reaction Hdmpd* → dmpd* + H* on Ru(10-11), Hdmpd: 2,4-dimethyl-1,3-pentadiene, dmpd: 2,4-dimethylpentadienyl by rev-vdW-DF2 -> C-H distance in the transition state (breaking bond) 1.40 Å, magnitude of the transition state's imaginary frequency (rigid slab) 499 cm-1, net Bader charge on the adsorbate in the transition state -0.38 e, zero-point correction to the forward barrier -0.11 eV
reaction Mo((CH3)3CN)2(N(CH3)2)2* → Mo((CH3)3CN)2(CH3NCH2)(N(CH3)2)* + H* on Mo(110) precovered with 11.4 Si per nm², 1.75 nm² cell by rev-vdW-DF2 (remark: the barrier may be too high, as the path starts above the reactants' lowest state) -> C-H distance in the transition state (breaking bond) 1.47 Å, magnitude of the transition state's imaginary frequency (rigid slab) 645 cm-1, net Bader charge on the adsorbate in the transition state -1.76 e, zero-point correction to the forward barrier -0.17 eV